Crystal & Symmetry & Case & Functional & Remark & Maximum zone-center phonon frequency (no LO-TO splitting) [cm-1] \\
\hline
calcium metatantalate & P4/mmm & - & HSE06 hybrid DFT & without LO-TO splitting & 934 \\
CuMn$_2$InS$_4$ & I$\bar{4}$2m & - & B3LYP & without LO-TO splitting & 303 \\
YNi4In & F-43m & - & DFT (PBEsol) & without LO-TO splitting & 303 \\
ZnSn$_2$C$_3$N$_6$ & C2/m & P = 16 GPa & rev-vdW-DF2 & without LO-TO splitting & 2029 \\
Mg3TiIr4 & P4/mmm & - & DFT (PBEsol) & without LO-TO splitting & 371 \\
CaLaPdZn & F$\bar{4}$3m & - & DFT (PBEsol) & without LO-TO splitting & 178 \\
K2TeBr4I2 & I4/m & +3% biaxial strain in the (001) plane & r2SCAN meta-GGA & without LO-TO splitting & 175 \\
In3AuSb4 & I-42m & - & r2SCAN meta-GGA & without LO-TO splitting & 171 \\
Fr2NaGaF6 & Fm-3m & on the lattice of Fr2NaInF6 & HSE06 hybrid DFT & without LO-TO splitting & 472 \\
TiCu$_3$ & Pm$\bar{3}$m & keeping the TiPd$_3$ lattice & DFT (PBEsol) & without LO-TO splitting & 184 \\
NbAu & Pmma & keeping the NbPt lattice & SevenNet-0 (machine-learned potential) & without LO-TO splitting & 214 \\
alpha-tetrafluoromethane & - & P = 4 GPa & BEEF-vdW & without LO-TO splitting & 1246 \\
SnSi3 & P-4m2 & - & DFT (PBEsol) & without LO-TO splitting & 454 \\
V3Se & Pm-3n & on the lattice of Nb3Se & HSE03 & without LO-TO splitting & 140 \\
InGa$_2$AsSb$_2$ & P3m1 & - & MACE-MPA-0 (machine-learned potential) & without LO-TO splitting & 208 \\
orthorhombic LaScO3 & Pnma & +2.4% uniaxial strain along [010] & r2SCAN+D3(BJ)-ATM & without LO-TO splitting & 671 \\